Calculated properties

Compound	Space group	Case	Method	Electron deformation potential [eV]
stannite-type Cu2CdSiTe4	-	-	strained cells' levels (r2SCAN, without spin-orbit coupling)	5.0
ordered Ge0.125Si0.875O2	Immm, #71	-	strained cells' levels (r2SCAN, without spin-orbit coupling)	14.8
Hg2GeSe4	I-4	-	strained cells' levels (r2SCAN, without spin-orbit coupling)	2.9
AlGeTe3	P-31m, #162	-	strained cells' levels (r2SCAN, without spin-orbit coupling)	2.9
Hg2ZnTe2S	Cmc2_1, #36	-	strained cells' levels (r2SCAN, without spin-orbit coupling)	6.1
LaP2	Cc	-	strained cells' levels (r2SCAN, without spin-orbit coupling)	2.6
chalcopyrite AgInSe2	-	temperature: 900, bands: hse06, carriers: electrons, doping: 19	strained cells' levels (r2SCAN, without spin-orbit coupling)	4.0
Ag2ZnSiO4	Pc, #7	-	strained cells' levels (r2SCAN, without spin-orbit coupling)	3.9